First-principles data

PdAuAg, slab cut parallel to the (100) plane, ~9 Å thick, indexed on the ordered crystal's axes | r²SCAN | density of states within about 0.2 eV of the Fermi level: 0.335 states/eV per atom
NbPtSi(110) [Pnma], 9.8 Å thick film | r²SCAN | density of states within about 0.2 eV of the Fermi level: 0.650 states/eV per atom
Zr2Ni4ZnAl [P-3m1], (11-20) surface, 10.1 Å film | r²SCAN | density of states within about 0.2 eV of the Fermi level: 0.676 states/eV per atom
WSi(100) [P4/nmm], 11.0 Å thick film | GGA-PBEsol | density of states within about 0.2 eV of the Fermi level: 0.508 states/eV per atom
CuIn5(100) [I4/mcm], 7.0 Å thick film | r2SCAN+SOC | density of states within about 0.2 eV of the Fermi level: 0.507 states/eV per atom
Ti3Sn2N5 [C2/m], (100) surface, 10.0 Å film | r²SCAN | density of states within about 0.2 eV of the Fermi level: 0.217 states/eV per atom
NbRu3Ni2Al4 [Amm2] | HISS | density of states within about 0.2 eV of the Fermi level: 0.287 states/eV per atom
AgCu7(100) [I4/mmm], 5.5 Å thick film | GGA-PBEsol | density of states within about 0.2 eV of the Fermi level: 0.315 states/eV per atom
WMoSi2C4(11-20) [P3m1], 6.2 Å thick film | r²SCAN | density of states within about 0.2 eV of the Fermi level: 0.276 states/eV per atom
Sc2PBi [R3m], (11-20) surface, 7.4 Å film | LDA | density of states within about 0.2 eV of the Fermi level: 0.639 states/eV per atom
HfPd4Zn5(110) [P4/mmm], 6.5 Å thick film | GGA-PBEsol (remark: doubtful) | density of states within about 0.2 eV of the Fermi level: 0.411 states/eV per atom
Ti3Mo5(010) [C2/m], 11.2 Å thick film | r²SCAN | density of states within about 0.2 eV of the Fermi level: 1.030 states/eV per atom
Sn3Si6C [Imm2] | r2SCAN+SOC | density of states within about 0.2 eV of the Fermi level: 0.118 states/eV per atom
FeTaTe3 [P21/m] | LDA | density of states within about 0.2 eV of the Fermi level: 0.545 states/eV per atom | spin polarisation near the Fermi level: 12.31 % | largest spin moment on one atom: 1.866 μB
Ti6RhNi5(100) [C2/m], 6.4 Å thick film | r²SCAN | density of states within about 0.2 eV of the Fermi level: 1.137 states/eV per atom
TiTaMoRh(110) [F-43m], 11.1 Å thick film | MGGAC | density of states within about 0.2 eV of the Fermi level: 0.612 states/eV per atom